DFT results

DFT-PBE gives TiMo2SnSe8 (C2/m) (-1% uniaxial strain along [001]) an electronic density of states near the Fermi level (within about 0.4 eV) of 0.498 states/eV per atom.

DFT-PBE predicts that trigonal ordered Ta0.5Nb0.5Co2 (#164) (biaxially strained by -2% in the (0001) plane) has an electronic density of states near the Fermi level (within about 0.4 eV) of 1.489 states/eV per atom, a highest spin magnetic moment among all atomic sites of 0.000 μ_B, a direction-averaged in-plane stress σip (positive for tension) of -8.508 GPa and a spin polarisation of the electronic states near the Fermi level of -0.48 %.

LAK predicts that WMo3N4 (Fmm2) has an electronic density of states near the Fermi level (within about 0.4 eV) of 0.524 states/eV per atom.

DFT (r2SCAN) gives hexagonal zirconium molybdenum silicide (Zr3Mo2Si3) (#193) (keeping the Zr3Ti2Si3 lattice) an electronic density of states near the Fermi level (within about 0.4 eV) of 0.530 states/eV per atom.

vdW-DF2 predicts that rhombohedral lithium tantalum iridium oxide (Li4TaIr3O8) (#166) (keeping the Li4TaCo3O8 lattice) (remark: doubtful) has an electronic density of states near the Fermi level (within about 0.4 eV) of 0.477 states/eV per atom.

DFT-PBEsol gives tetragonal nickel aluminum carbide (Ni9Al3C) (#123) (at 9 GPa) an electronic density of states near the Fermi level (within about 0.4 eV) of 0.597 states/eV per atom.

DFT (r2SCAN) predicts that trigonal InB5As2Sb4 (#156) has an electronic density of states near the Fermi level (within about 0.4 eV) of 0.094 states/eV per atom.

DFT-PBEsol predicts that VNbO4 (Pmma) (no spin) (remark: doubtful: the average over energy may be far from the value at the Fermi level itself, and can even change the other way) has an electronic density of states near the Fermi level (within about 0.4 eV) of 0.459 states/eV per atom.

DFT-PBEsol predicts that rhombohedral intermetallic W3Nb3Co7 (#160) (keeping the W3Mo3Co7 lattice) has an electronic density of states near the Fermi level (within about 0.4 eV) of 1.138 states/eV per atom.

GFN1-xTB (tight binding) gives monoclinic ordered Ta0.25Nb0.75Se2 (#10) an electronic density of states near the Fermi level (within about 0.4 eV) of 1.228 states/eV per atom.

AM05 predicts that orthorhombic intermetallic MnCoNi2 (#47) (-0.5% strain applied along the [001] axis) has an electronic density of states near the Fermi level (within about 0.4 eV) of 1.294 states/eV per atom and a highest spin magnetic moment among all atomic sites of 2.813 μ_B.

DFT (LDA) predicts that orthorhombic niobium tungsten molybdenum sulfide (NbWMo2S8) (#25) has an electronic density of states near the Fermi level (within about 0.4 eV) of 0.227 states/eV per atom.